Simulation summary

Task: estimate the r²SCAN result for Y₅Ta₂O₁₂ (C2/m).
Answer: mean distance from Y to its 6 nearest neighbours 2.326 Å

Task: estimate the r²SCAN result for La₃Y₂Si₂O₁₂ (C2/m).
Answer: mean distance from Y to its 6 nearest neighbours 2.313 Å and mean distance from La to its 6 nearest neighbours 2.430 Å

Q: What does r²SCAN give for Y₃ScAs₃S (Amm2)?
A: The mean distance from Y to its 6 nearest neighbours is 2.857 Å.

Q: What does HSE give for SrY₂Te₄ (P2/m)?
A: The mean distance from Y to its 6 nearest neighbours is 3.088 Å.

Q: What does HSE give for LaY₂Cu₃O₆ (C2/m)?
A: The mean distance from Y to its 6 nearest neighbours is 2.289 Å and the mean distance from La to its 6 nearest neighbours is 2.424 Å.

Q: What does r²SCAN give for YInO3 (Cm)?
A: The mean distance from Y to its 6 nearest neighbours is 2.304 Å and the mean distance from In to its 6 nearest neighbours is 2.231 Å.